* VW$_8$ (100) (space group I4/mmm), 9.4 Å thin film: DFT-r2SCAN near-Fermi-level density of states (DOS, window half-width ≈ 0.2 eV) 0.735 states/eV per atom
* Sr$_2$ZnPAs, (100) thin film, slab thickness of about 14 Å, indexed in the ordered cell, P atoms nearest the surface replaced with Bi: DFT-PBEsol near-Fermi-level density of states (DOS, window half-width ≈ 0.2 eV) 0.321 states/eV per atom